compound	symmetry	method	remark	result
Ni2ScTaO6	R3	r²SCAN+U	-	elastic constant (C11) 308 GPa; elastic constant (C12) 145 GPa; elastic constant (C13) 135 GPa; elastic constant (C33) 284 GPa; elastic constant (C44) 88.7 GPa; elastic constant (C14) -2.6 GPa
V2S3 (vanadium(III) sulfide)	P-1	r2SCAN meta-GGA	-	elastic constant (C24) -6.9 GPa; elastic constant (C25) 8.5 GPa; elastic constant (C26) -3.7 GPa; elastic constant (C34) -2.4 GPa; elastic constant (C35) -0.5 GPa; elastic constant (C36) -1.8 GPa
ZrSiAs	Pnma	r2SCAN meta-GGA	elastically unstable	elastic constant (C44) 58.1 GPa; elastic constant (C55) 60.6 GPa; elastic constant (C66) -20.9 GPa
Pt2TiGa	P63/mmc	r2SCAN meta-GGA	-	elastic constant (C11) 312 GPa; elastic constant (C12) 160 GPa; elastic constant (C13) 133 GPa; elastic constant (C33) 324 GPa; elastic constant (C44) 36.2 GPa
AgScSn2Te4	P2/m	r²SCAN+rVV10	-	elastic constant (C46) 11.9 GPa
Ni3OF5	P1	r²SCAN+U	-	elastic constant (C44) 47.4 GPa; elastic constant (C55) 63.3 GPa; elastic constant (C66) 84.9 GPa; elastic constant (C14) 12.7 GPa; elastic constant (C15) 0.0 GPa; elastic constant (C16) -0.9 GPa
Sc4SnSbN	Cmcm	r2SCAN meta-GGA	-	elastic constant (C44) 28.9 GPa; elastic constant (C55) 68.5 GPa; elastic constant (C66) 29.5 GPa
NiRh2F12	P-1	r²SCAN+U+rVV10	-	elastic constant (C11) 58.4 GPa; elastic constant (C12) 18.1 GPa; elastic constant (C13) 13.8 GPa; elastic constant (C22) 73.0 GPa; elastic constant (C23) 20.5 GPa; elastic constant (C33) 48.5 GPa
Cr2MnGaN	Pmm2	r2SCAN meta-GGA	-	elastic constant (C44) 41.3 GPa; elastic constant (C55) 52.7 GPa; elastic constant (C66) 52.4 GPa
HoCrB4	Pbam	r2SCAN meta-GGA	-	elastic constant (C11) 526 GPa; elastic constant (C12) 68.7 GPa; elastic constant (C13) 71.7 GPa; elastic constant (C22) 522 GPa; elastic constant (C23) 77.2 GPa; elastic constant (C33) 408 GPa
C14H12CuN2O8S2	P-1	r²SCAN+rVV10	-	elastic constant (C11) 25.3 GPa; elastic constant (C12) 16.5 GPa; elastic constant (C13) 14.3 GPa; elastic constant (C22) 48.6 GPa; elastic constant (C23) 12.8 GPa; elastic constant (C33) 22.1 GPa
BaBeAsH	P4/nmm	r2SCAN meta-GGA	-	elastic constant (C11) 104 GPa; elastic constant (C12) 22.9 GPa; elastic constant (C13) 35.5 GPa; elastic constant (C33) 78.6 GPa; elastic constant (C44) 39.4 GPa; elastic constant (C66) 30.7 GPa
Ru2AsP3	Pm	r2SCAN meta-GGA	-	elastic constant (C46) -1.2 GPa
SrGaO(BO3)	Pbam	r2SCAN meta-GGA	elastically unstable	elastic constant (C11) 108 GPa; elastic constant (C12) 77.7 GPa; elastic constant (C13) 56.9 GPa; elastic constant (C22) 109 GPa; elastic constant (C23) 60.9 GPa; elastic constant (C33) 150 GPa
Zn2Se3O8	C2/c	r2SCAN meta-GGA	elastically unstable	elastic constant (C11) 41.4 GPa; elastic constant (C12) 35.9 GPa; elastic constant (C13) 26.3 GPa; elastic constant (C22) 87.6 GPa; elastic constant (C23) 25.4 GPa; elastic constant (C33) 70.9 GPa
Ti3PN	Cmcm	r2SCAN meta-GGA	-	elastic constant (C11) 335 GPa; elastic constant (C12) 140 GPa; elastic constant (C13) 122 GPa; elastic constant (C22) 274 GPa; elastic constant (C23) 141 GPa; elastic constant (C33) 419 GPa